Computed values

r²SCAN with semicore states predicts that an O atom (bonded to 1 Ga and 3 Zn at 1.85 to 2.11 Å) in non-crystalline Ga-Zn oxide of metal composition Ga:Zn = 1:5 (pristine structure from quench run 3) (remark: such values missed their lab check; a learned potential made the glass) has a ¹⁷O QCC (C_Q) of -2.96 MHz. HSE06 (partly with r²SCAN force constants) + T-matrix gives a substitutional As impurity at the Zr site in monoclinic zirconia [P21/c] (in the q = -1 charge state) (remark: not checked against measurements; the defect's scattering is probably a little low; a charged defect's resonance can depend on the cell's size; the host's anharmonic force constants fit less well than usual) a lowest resonant phonon-scattering frequency, sharp or broad, from the scattering phase shifts of 8.4 THz. harmonic transition-state theory on rev-vdW-DF2 gives the reaction N2H4* → NH2NH* + H* on Rh(111) precovered with 1.3 hfac per nm² (1.57 nm² cell, hfac: hexafluoroacetylacetonate) (remark: this method missed its lab check on clean surfaces' barriers) a log10 of the forward rate constant in s⁻¹ at 200 °C of 3.9, a log10 of the forward rate constant in s⁻¹ at 300 °C of 5.6, a log10 of the forward rate constant in s⁻¹ at 400 °C of 6.7 and a common logarithm of the rate constant of the back reaction in s⁻¹ per site, at 300 °C and unit coverages of 3.3. PBEsol on HSE06 geometries gives an N vacancy (charge +1; 3.3 Å into the GaN from the interface at the N face (000-1) of GaN; nearest its centre are Ga at 1.9 Å, Ga at 1.9 Å and Ga at 2.0 Å) in a stack of Si3N4 on the polar faces of GaN (remark: atoms' shifts narrowly missed their lab check; one small model of the interface) a defect-induced N 1s BE shift without final-state effects (one atom 3.2 Å from the defect center, lower signed value of the 2 site types there) of 0.28 eV, a change in N 1s binding energy on introducing the defect (initial-state model, 2-atom average for the higher-valued of 2 kinds of site 3.2 Å from the defect centre) of 0.45 eV, a mean defect-induced chemical shift of the nitrogen 1s binding energy (initial state, 2 atoms, lower-valued of 2 environments at 3.3 Å from the defect centre) of 0.32 eV, an initial-state N 1s core-electron binding energy shift (ΔCEBE) induced by the defect on one atom lying 3.3 Å from its centre, the higher in value of 2 classes at that radius of 0.56 eV, a defect-induced initial-state Ga 2p core-level shift for one atom 3.4 Å from the defect center of 0.24 eV and a defect-induced initial-state N 1s core-level shift for one atom 3.5 Å from the defect center of 0.59 eV. r²SCAN ΔSCF on r²SCAN+rVV10 geometries gives a C atom (in C2H5Ga; bonded to 2 H, C and Ga) of the adsorbed product of the step O-H* + O-GaEt2* → (O)2GaEt* + C2H6 (earlier: GaEt3 binds at O-H and loses Et as C2H6) on hydroxylated β-Ga2O3(010) at a terminal OH coverage of 5.8 nm⁻² and a bridging OH coverage of 5.8 nm⁻² (at a coverage of 0.73/nm²) (remark: not checked against measurements; the product may have lower forms) a ΔE_B(C 1s) vs. C bonded to 2 H, C and Ga in the free GaEt3 molecule of -0.90 eV, an initial-state part of the C 1s binding-energy shift relative to C bonded to 2 H, C and Ga in gaseous triethylgallium of -0.06 eV and a final-state (screening) part of the C 1s shift (relative to C bonded to 2 H, C and Ga in gaseous GaEt3) of -0.84 eV. harmonic transition-state theory on rev-vdW-DF2 gives *CH3N(CH3)CH2CH2NCH3 → *CH3N(CH3)CH2CH2NCH2 + *H on Ni2Al3(10-11) (Al-terminated) (remark: this method missed its lab check on barriers; the barrier may be too low, as DFT didn't follow the whole path) a log10 of the forward rate constant in s⁻¹ at 200 °C of 2.8, a log10 of the forward rate constant in s⁻¹ at 300 °C of 4.6, a log10 of the forward rate constant in s⁻¹ at 400 °C of 5.8 and a common logarithm of the rate constant of the back reaction in s⁻¹ per site, at 300 °C and unit coverages of 2.1. DD-PBE0 on HSE06 geometries predicts that a Mg interstitial defect in c-silicon (charge +1, spin 1/2, about Td symmetry, nucleus: Si with 4 Si at 2.35 to 2.36 Å, 7.09 Å from the atom with the most spin, mean of 12 alike) (remark: probably depends on the cell's size; sensitive to the k-mesh) has a local spin population from Voronoi analysis of 0.005 electrons. r2SCAN meta-GGA gives a Ta interstitial defect in ZB gallium arsenide (M_tot = 2 μ_B at q = +1, M_tot = 1 μ_B at q = 0) (remark: one charge would lose its carrier to a band; this method missed its lab check) a (+/0) defect level above the top of the valence band of 1.02 eV and a (+/0) defect level below the bottom of the conduction band of -0.07 eV. binary-encounter-Bethe (BEB) theory on Hartree-Fock orbitals with an ωB97M-V threshold gives gaseous CoI(CO)2 (name: dicarbonyliodocobalt) (remark: not checked against measurements; its ionization threshold is unsure) an electron-impact ionisation rate coefficient for Maxwellian electrons at kT = 2 eV of 8.1e-16 m³/s, an electron-impact ionisation rate coefficient for Maxwellian electrons at kT = 3 eV of 5e-15 m³/s and an electron-impact ionisation rate coefficient for Maxwellian electrons at kT = 5 eV of 2.5e-14 m³/s. r²SCAN on HSE06 geometries gives Sc on Hf's site next to Sr on Hf's site in HfZrO4 [Pc] (polar orthorhombic phase, Hf and Zr in alternate (001) planes, charge 0, spin 1/2, about C1 symmetry, nucleus: Sc with 7 O at 2.02 to 2.27 Å, part of the defect, 3.75 Å from the atom with the most spin) (remark: a lower, rearranged state exists) a local spin population from Voronoi analysis of 0.000 electrons. r²SCAN+rVV10 predicts that an m-HfO2 (-111) slab in vacuum (P21/c, 6 cation layers) (both faces carrying 2 H2O each, La-doped (2 La for Hf, 1 V_O) per 44 Å² cell, dopants just beneath the outermost cation layer) (remark: this method missed its lab check) has an energy of segregation from the slab's innermost layers (negative when energetically favourable) of -0.146 eV per La. r²SCAN+rVV10 gives one Ir adatom at the triangular-microfaceted B step of the Ag(111) surface (remark: this method missed its lab check on metal adatoms; the adatom is metastable, as it's lower once it enters or rearranges the surface; functionals disagree on its spin) an E_ad at the lower side of the step edge (isolated-atom reference, negative = stable) of -4.444 eV.